[binary-encounter-Bethe (BEB) theory on Hartree-Fock orbitals with an ωB97M-V threshold] gaseous BCl2(NCO), name: dichloro(isocyanato)borane (remark: not checked against measurements): ionization rate constant K_iz for Maxwellian electrons at T_e = 2 eV = 1.1e-16 m³/s, ionization rate constant K_iz for Maxwellian electrons at T_e = 3 eV = 1.2e-15 m³/s, ionization rate constant K_iz for Maxwellian electrons at T_e = 5 eV = 1e-14 m³/s, ionization rate constant K_iz for Maxwellian electrons at T_e = 10 eV = 6.4e-14 m³/s
[ωB97X-D3(BJ)] the gas-phase ligand exchange PtCl2(CO)2 + Zn(C2H5)2 → Pt(C2H5)Cl(CO)2 + Zn(C2H5)Cl: entropy of activation at 298 K with respect to the free reactants (singlet channel, 1 bar standard state) = -188.9 J/(mol K), ZPVE term in the enthalpy barrier for the singlet channel with respect to infinitely separated reactants = 1.1 kJ mol⁻¹
[PBEsol on r2SCAN+rVV10 geometries] La_Hf–V_O pair at the 180° domain wall lying in the (100) plane of the polar o-phase (Pca2₁) of Hf0.5Zr0.5O2, tetragonal mode changes sign, polar-layer registry maintained, [001] cation ordering in alternating layers, defect charge +1, coordinates (0, 0, 0) and (0.25, -0.25, 0.25) referred to the paraelectric parent cell, 3-fold coordinated oxygen position, one complex in 51 Å² of wall (remark: not checked against measurements; the defect changes its form as the wall passes; the defect's form is only metastable; uncorrected for its images' field, which can attract the wall): unsigned energy difference of the defect between the two domains = 0.009 eV
[ωB97X-D3(BJ)] gaseous InMeI⁺, singlet, cation of: iodo(methyl)indium: zero-point vibrational energy = 1.006 eV, lowest harmonic frequency = 92 cm^-1, maximum harmonic vibrational wavenumber = 3197 cm^-1
[CCSD(T)//ωB97X-D3(BJ)] gaseous GaF3(CO), name: carbonyltrifluorogallium (remark: not checked against measurements): IP_vert = 14.50 eV, EA_vert = 0.03 eV, adiabatic electron affinity (AEA) = 1.63 eV, first VDE of the corresponding monoanion = 2.90 eV
[PBEsol ΔSCF on r2SCAN geometries] zinc-blende Si0.5Ge0.5, Re(Si) center, an ordered alloy, charge -1, atom: Ge with 1 Re at 2.40 Å and 3 Si at 2.41 Å, 2.4 Å from the defect (remark: such values missed their lab check; one k-point can split like atoms by about 0.3 eV): change in germanium 2p binding energy from its perfect-crystal value = -0.74 eV
[B2GP-PLYP-D3(BJ)//ωB97X-D3(BJ)] the gas-phase dissociation nPrNH2 → C2H5 + CH2NH2, parent molecule: propylamine (remark: not checked against measurements): BDE at 0 K = 3.31 eV
[ωB97M-V//ωB97X-D3(BJ)] the gas-phase dissociation Mo(NtBu)(NH2)2⁺ → Mo(NtBu)(NH2) + NH2⁺ (remark: not checked against measurements): ΔE_diss(0 K) = 8.44 eV
[ωB97M-V//r2SCAN+rVV10] AlCl3 adsorbed on Si(100)-(2×1), with one OH and one H on each dimer, and every OH on the same side of the row, coverage 0.85 per nm², intact (remark: not checked against measurements; counts from the monomer, though the vapour can be largely dimers): binding energy to the surface (negative if bound) = -2.06 eV
[r2SCAN+rVV10] Pca2_1 HfO2 (111) slab in vacuum (2 cation layers), spontaneous polarization along c, positive termination gains 1 F⁻ and negative termination has 1 O swapped for F, both per 45 Å² (remark: the same calculation in HSE06 missed its lab check; the k-mesh can miss a band edge): IP (bulk VBM, P⁺ surface) = 7.95 eV, ionisation energy I from bulk E_v at the surface with negative bound charge = 7.31 eV
[r2SCAN on HSE06 geometries] alpha-aluminum(III) oxide, Ge(Al) center, charge -2, spin 1/2, about C3 symmetry, nucleus: Ge with 3 O at 2.05 Å, part of the defect and with the most spin (remark: this charge is never the stable one): C_Q(⁷³Ge) = 154 MHz, ∫(ρ↑ − ρ↓) dV over the atom's Voronoi cell = 0.553 electrons
[r2SCAN-D4//ωB97X-D3(BJ)] gas-phase dissociative ionization e⁻ + BHMeCl → BHCl + CH3⁺ + 2 e⁻ (remark: not checked against measurements): minimum energy thermochemically required for the reaction at 0 K = 14.33 eV
[r2SCAN] amorphous InGaZnO4 cooled from the melt at 270 K/ps, 96 O atoms, defect-free, melt-quenched sample 1 (remark: such values missed their lab check; a learned potential made the glass): absolute oxygen-17 quadrupolar coupling C_Q averaged over all oxygen atoms = 3.76 MHz, mean absolute value of C_Q (e²qQ/h) for ¹⁷O at the 53 sites bound to 3 metal centres = 4.85 MHz, mean absolute value of C_Q (e²qQ/h) for ¹⁷O at the 43 sites bound to 4 metal centres = 2.42 MHz
[PBEsol + transition-state theory with r2SCAN vibrations] the Si vacancy on Ir/Si-terminated MnP-type IrSi(010), ideal cut (remark: the same calculation in r2SCAN missed its lab check on pure metals' adatoms; the perfect crystal would probably distort at 0 K; a lower path may exist; this ideal face wouldn't be stable in equilibrium; the crystal distorts easily, so it may depend on the cell; may not be converged with the cell's size): decimal logarithm of the thickness-weighted surface mass diffusivity δD in cm³/s at 100 °C, [100] direction, in the stoichiometric crystal = -36.3, decimal logarithm of the thickness-weighted surface mass diffusivity δD in cm³/s at 300 °C, [100] direction, in the stoichiometric crystal = -26.8, decimal logarithm of the thickness-weighted surface mass diffusivity δD in cm³/s at 400 °C, [100] direction, in the stoichiometric crystal = -24.1
[r2SCAN] B2 Co1 W2 (#71) (remark: not checked against measurements): W s-state weight in the summed PDOS at E_F = 1 %, W p-state weight in the summed PDOS at E_F = 1 %, W-d fraction of the projected DOS at the Fermi energy = 44 %, Co-d fraction of the projected DOS at the Fermi energy = 45 %, B s-state weight in the summed PDOS at E_F = 1 %, B p-state weight in the summed PDOS at E_F = 8 %
[r2SCAN+rVV10] hydroxylated (101) face of α-cristobalite (SiO2) bearing 4.9 Q³ silanols per nm², etch step (*O)3SiF + H2(g) → (*O)2SiHF + *OH (H2 breaking the Si-O back bond), periodic slab with a lateral area of 1.63 nm² (remark: charges from the smooth valence density): net atomic charge of the reacting Si in the TS from Bader analysis = 3.21 e, net atomic charge of the reacting O in the TS from Bader analysis = -1.53 e
[r2SCAN] a-InGaZnO (In:Ga:Zn = 2:1:1), Zn atom (bonded to 4 O; 3.14 Å from the defect) at an O vacancy holding two H (charge 0; as two H on metals; the missing O was bonded to 2 In and 2 Zn; nearest metals Zn at 2.0 Å, In at 2.1 Å, In at 2.2 Å, Zn at 2.5 Å and Zn at 3.4 Å) (remark: not checked against measurements; a learned potential made the glass; with the core hole its sign may differ): initial-state chemical shift of the Zn 1s binding energy from its mean in the defect-free film = -0.11 eV, initial-state Zn 1s core-level binding energy shift relative to the same atom in the defect-free structure = -0.15 eV
[LC-ωPBE-D3(BJ)/SMD//B3LYP-D4 with no outer waters] aqueous equilibrium [MoO3(OH)]⁻ + HF ⇌ [MoO3F(H2O)]⁻ (remark: not checked against measurements, and ωB97M-V/SMD's mean absolute error on binding constants is 8.1 log units): logarithm of the equilibrium constant (log_10 K) at 25 °C = 2.7
[PBEsol + Landauer transport] the (30-31)[1-210] symmetric tilt grain boundary in hcp Ru (remark: the same calculation in r2SCAN missed its lab check; a lower structure may exist): AR = 0.704 fΩ m², electron reflection coefficient R (mean) = 50.6 %, G/A (Landauer) = 0.7178 ×10¹⁵ S/m²
[r2SCAN+rVV10] YF3 bulk (Pnma), etch reaction YF3(s) + 2 NH3(g) → YF3(NH3)2(g): overall reaction energy per removed atom = 2.39 eV
[harmonic transition-state theory on RPBE//rev-vdW-DF2] I atom transfer from adsorbed SiBrI3 to the Si-terminated (112) surface of tetragonal WSi2, leaving SiBrI2* (remark: an adsorbate has partly split): log₁₀ of the forward rate constant k_f (s⁻¹) at 200 °C = 11.6, log₁₀ of the forward rate constant k_f (s⁻¹) at 300 °C = 11.6, log₁₀ of the forward rate constant k_f (s⁻¹) at 400 °C = 11.7
[scalar-relativistic MP2] pair of neutral Pd and Ag atoms in vacuum, state: lowest found, energy reference: free atoms (remark: not checked against measurements; less sure, as one determinant describes the pair poorly): two-body interaction energy at 1.4 Å separation = 40.51 eV, two-body interaction energy at 2.2 Å separation = 0.006 eV, two-body interaction energy at 2.4 Å separation = -0.491 eV
[HSE06 on r2SCAN geometries] a-InGaZnO (In:Ga:Zn = 3:1:2), Ga atom (bonded to 5 O and 1 H; to 5 O without the defect; 1.76 Å from the defect) at interstitial H (charge -1; as H on metal; nearest metals Zn at 1.7 Å, Ga at 1.8 Å, In at 2.6 Å, Ga at 3.2 Å and Zn at 3.2 Å) (remark: such values missed their lab check; a learned potential made the glass; usually not the lowest form at this charge): ⁷¹Ga quadrupolar coupling constant C_Q = -11.7 MHz
[r2SCAN] N dangling bond (backed by two Si) near the interface of Si2N2O on Si(001), 4.7 Å into the amorphous Si2N2O from interface 2, total charge 0, reaction: N-H + H′2 → N-H′ + HH′ (remark: one path at one site in one model; not checked against measurements): initial-state energy relative to the isolated neutral passivated site and gas-phase H2 = 0.80 eV, TS energy vs. isolated neutral passivated site + H2(g) = 3.52 eV, final-state energy relative to the isolated neutral passivated site and gas-phase H2 = 0.80 eV